Simulation summary

When CrB-type NbB in Cmcm is calculated with r2SCAN0, the formation energy is -0.99 eV per atom.
Experimentally, CsInTe2 (I4/mcm) has a band gap of 2.16 eV. When monoclinic CsInTe₂ in C2/c is calculated with r2SCAN+D3, the calculated band gap is 1.93 eV.